Computed values

Task: estimate the MACE-MPA-0 (machine-learned potential) result for Sc3Au4 in #139.
Answer: E_form -0.72 eV/atom

Task: estimate the DFT-LDA result for BiInS3 in #36.
Answer: mean atomic volume 25.3 Å³ per atom

Q: What does BEEF-vdW give for Rh8Ir in #139 (at 4 GPa)?
A: The DOS within ~0.2 eV of EF is 1.261 states/eV per atom.

Q: What does GGA-PBEsol give for K4WO5 in I4?
A: The elastic stiffness constant C33 is 41.44 GPa, the elastic stiffness constant C44 is 21.50 GPa, the ν_VRH is 0.317, the longitudinal sound speed in the polycrystalline material is 3.325 km/s, the speed of sound (shear waves, polycrystal) is 1.720 km/s and the Debye temperature ΘD from the average sound velocity is 221.0 K.

Q: What does DFT-LDA give for TiAg2Al in P4/mmm?
A: The DOS within ~0.2 eV of EF is 0.857 states/eV per atom, the average Fermi velocity is 4.303 10⁵ m/s and the largest atomic spin magnetic moment is 0.000 Bohr magnetons.

Task: estimate the vdW-DF2 result for Y2Zr2S7 in #227.
Answer: calculated Eg^dir 0.846 eV

Q: What does r²SCANh give for CsCuSe in P63/mmc (on the lattice of TlCuSe)?
A: The calculated energy gap is 1.66 eV.

Q: What does SevenNet-0 (machine-learned potential) give for Pb3O4 in P42/mbc (-2% biaxial strain in the (100) plane)?
A: The strain energy is 2.110 meV/atom and the mean in-plane stress (negative in compression) is -0.924 GPa.

Q: What does DD-RSH-CAM give for Cs2AuAs in #63?
A: The calculated Eg^dir is 1.834 eV.

Task: estimate the GGA-PBEsol result for Rb2MnI4 in I4/mmm (remark: not the ground state).
Answer: CBM effective mass 0.86 m_0

Q: What does DD-RSH-CAM give for ordered AlP0.5As0.5 in #115?
A: The calculated energy gap is 2.00 eV.

Task: estimate the r²SCAN result for Ga2AlAs3 in #119 (biaxial ε∥ = -1.2%, (001) plane) (remark: without LO-TO splitting).
Answer: highest Γ-point phonon frequency 389 cm-1